First-principles data

- a Ga dangling bond (backed by three N) near the interface of SiO2 on the polar faces of Al0.25Ga0.75N, 0.6 Å into the Al0.25Ga0.75N from interface 1, the metal face, (0001), of Al0.25Ga0.75N against SiO2, total charge 0, reaction: among the atoms of Ga• + H2O, a step that breaks Ga-O and O-H and forms Al-O, Ga-H, Ga-O and Ga-O: RPBE (remark: one path at one site in one model; may include a change elsewhere in the stack; the products have a lower arrangement; not checked against measurements) energy of the final state relative to the neutral dangling bond alone and H2O in the gas 0.91 eV
- a Ge dangling bond (backed by two Si and one Ge) near the interface of SiO2 on relaxed Si0.25Ge0.75(001), 0.9 Å into the Si0.25Ge0.75 from interface 1, total charge 0, reaction: Ge• + H2O → Ge-OH + H: LC-ωPBE (remark: one path at one site in one model; the released atom ends up bonded, not free; the products have a lower arrangement; not checked against measurements) energy of the final state relative to the neutral dangling bond alone and H2O in the gas 0.69 eV
- unsaturated bond on a Si atom bonded to three other Si atoms, close to the interface of SiO2 on Si(001), model 3, 0.8 Å into the Si from interface 2, total charge 0, reaction: Si• + H2O → Si-OH + H: RPBE (remark: one path at one site in one model; the bonds that change differ from those named; the released atom ends up bonded, not free; an end point may not be fully relaxed; the path dips below its end; the products have a lower arrangement; not checked against measurements) energy of the final state relative to the neutral dangling bond alone and H2O in the gas 0.62 eV